Simulation summary

## α-Al2O3(0001) hydroxylated to 15.3 bridging OH/nm², reaction O-H* + TiI4 → O-TiI3* + HI (first ligand exchange), lateral cell size 1.37 nm²
r2SCAN+rVV10 results
zero-point correction to the activation barrier (from the adsorbed state): -0.04 eV
zero-point correction to the transition-state energy (relative to the separated reactants): -0.03 eV
zero-point correction to the adsorption energy before reaction: 0.01 eV
zero-point correction to the reaction energy (from the separated reactants to the separated products): -0.18 eV

## WZ Al0.67Sc0.33N(0001) between (0001)-oriented ruthenium plates with no voltage across them, 8 cation planes thick, ordered alloy with zigzag chains of the rarer cation, hcp Ru strained to fit the film, abrupt single-domain model, with 1/3 N added for each outermost cation at its top interface, polarized away from the top interface
r2SCAN+rVV10 results
remark: not checked against measurements
shift of the top interface's electron barrier from the stoichiometric interface's: 0.55 eV

## β-Ga2O3 (No. 12), substitutional Cd on the Ga site, global-minimum configuration found for each charge state
HSE06 results
remark: the supercell may bias an open shell's anisotropy; it may have changed its form; not checked against measurements
transition level above the valence band top at +2% biaxial strain in the (001) plane (+1/0): 0.402 eV

## AlCl3(ads) → AlCl2(ads) + Cl(ads) over Cp-precovered (3.0 per nm²) Al/Sc-terminated Al3Sc(111), lateral cell area: 2.03 nm²
harmonic transition-state theory on optB88-vdW//rev-vdW-DF2 results
remark: the same calculation in rev-vdW-DF2 missed its lab check on clean surfaces' barriers; the surface itself rearranges; the saddle has no imaginary mode on a rigid slab; may include a further rebuilding of the surface; may be too fast, as any rise to the separated fragments isn't counted
log10 of the forward rate constant in s⁻¹ (200 °C): 8.4
log10 of the forward rate constant in s⁻¹ (300 °C): 9.1
log10 of the forward rate constant in s⁻¹ (400 °C): 9.6

## TS3 for Si–O cleavage by HF in the SiO2 cluster model Si(OH)3-OSi(OH)2F in aqueous solution, 3 further explicit waters, etchant at 1 mol/L, associative path; at this point: Si-O breaks
B3LYP-D4/C-PCM results
Si-O distance (bond to the leaving group): 2.220 Å
magnitude of the imaginary frequency: 130 cm-1

## polar orthorhombic ZrO2 (space group 29) with a cation-site Ce fraction of 12.5%, epitaxially strained to the (001) plane of the polar phase at +2% biaxial strain, in its own lowest-energy orientation, single Zr28Ce4O64 SQS
HSE06 on r2SCAN+rVV10 geometries results
remark: not checked against measurements
highest filled level relative to the polar Pca21 film's (aligned at the anions): -0.01 eV
lowest empty level relative to the polar Pca21 film's (aligned at the anions): 0.05 eV

## wurtzite Al0.75Sc0.25N with 2.08% Si on the cation sublattice and 2.08% C on the anion sublattice, cell relaxed to zero stress, single Al35Sc12SiCN47 SQS, lowest-energy polarization inversion path found with no imposed uniformity, 48 f.u.
LDA results
remark: not checked against measurements
switching barrier: 73.6 meV per formula unit

## lanthanum-doped HfO2 in the polar Pca2_1 phase, La on 6.25% of cation sites with compensating V_O on 1.56% of O sites, (001)-oriented film at 0% epitaxial strain, biaxial, one Hf30La2O63 special quasirandom structure, uniform switching through the t-phase
LDA results
remark: the same calculation in r2SCAN+rVV10 missed its lab check; the tetragonal structure is distorted; real films switch at far lower fields
intrinsic coercive field from the path's steepest slope (forward): 16.6 MV/cm
intrinsic coercive field from the path's steepest slope (backward): 13.0 MV/cm

## orthorhombic TiSi2 (No. 63), Ir in solid solution, element-rich limits at μi = μi(pure element) or where a vacancy formation energy reaches zero, other compounds neglected
optB86b-vdW on r2SCAN geometries results
remark: not checked against measurements
equilibrium activation energy of diffusion as an interstitial, from its most stable site (Ti-rich): 5.24 eV
equilibrium activation energy of diffusion as an interstitial, from its most stable site (Si-rich): 4.39 eV

## hexagonal TaN (No. 187), vacancy-assisted Bi migration, Ta-site substitutional–vacancy pair, vacancy also on the Ta site
PBEsol on r2SCAN geometries results
remark: not checked against measurements; a structure wasn't relaxed in its final electronic state; activation energies built on it missed their lab check
migration barrier (within the (001) plane): 3.96 eV
upper bound on the migration barrier (in all three dimensions): 4.27 eV
top of the highest hop in which the guest moves (above the lowest guest-vacancy pair): 1.96 eV

## interstitial O near the Si(111)/SiO2 interface, 9.0 Å into the Si from interface 2, bonded to 2 Si at charge 0, Fermi level at the VBM of Si, against O2 molecules
HSE06 results
remark: one site in one model; not checked against measurements
formation energy (charge 0): -2.64 eV

## zinc-blende InAs (F-43m), H on As's site, neutral, H relaxed off the site, like an interstitial beside a vacancy, 1e20 defects/cm³
PBEsol (partly with r2SCAN force constants) + T-matrix and Boltzmann transport results
remark: the same calculation in r2SCAN missed its lab check; from a small supercell, whose images affect the defect strongly; the host's gap nearly or wholly closes in this functional; rough, as a distortion around the defect is nearly unstable
lattice thermal conductivity at 300 K (free paths limited by boundaries to 20 nm): 2.11 W/(m K)
lattice thermal conductivity at 300 K (free paths limited by boundaries to 100 nm): 3.41 W/(m K)
lattice thermal conductivity at 300 K (free paths limited by boundaries to 1000 nm): 5.39 W/(m K)